DFT results

We ran DFT-HSE06 on substitutional Au complexed with substitutional S in diamond cubic elemental silicon (spin-polarized, total moment 2 μB at charge state +1 and 1 μB at charge state 0) (remark: the spin is unsure) and found that its mass-weighted lattice relaxation ΔQ between the +1 and 0 charge states is 2.45 amu^½ Å and its largest atomic displacement between the +1 and 0 charge states is 0.13 angstrom.

When an O atom (bonded to 1 Si at 1.64 Å and 2 W at 2.05 to 2.24 Å; 2.1 Å from the defect's centre; 1.3 Å outside the electrode's outer plane) at a W vacancy (in the electrode's outer plane) in a stack of amorphous SiO2 layer between (110)-oriented tungsten electrodes with an additional 1.8 oxygen atoms per square nanometre is calculated with r²SCAN ΔSCF (remark: atoms' shifts narrowly missed their lab check; one small model of the interface; the stack has a lower, rebuilt form; the oxide's binding energies are probably too high), the O 1s core-electron binding energy (CEBE) from the Fermi level, with one-line calibration to experiment is 531.61 eV.

We ran DFT-PBEsol on interstitial Sn diffusion in zinc blende aluminium arsenide (space group No. 216) (path: the lowest for long-range travel, charge +2) (remark: not checked against measurements) and found that its migration barrier Em is 0.90 eV.

We ran TASK on r²SCAN+rVV10 geometries on a ferroelectric Pca2_1 Hf0.5Zr0.5O2(001) film sandwiched between Ta-terminated TaN(111) electrodes under short-circuit conditions (8 cation planes thick, ordered alloy, rock-salt TaN strained to fit the film, abrupt single-domain model, polarization counted from cubic fluorite, with 1/2 O added and 1/2 H added for each outermost cation at its top interface, at the bottom electrode) (remark: the same calculation in r2SCAN+rVV10 missed its lab check; an electrode reconstructed; includes any change in the interface's bonding) and found that its change in the interfacial barrier EC − EF on ferroelectric switching (P away from minus toward the electrode) is -0.86 eV.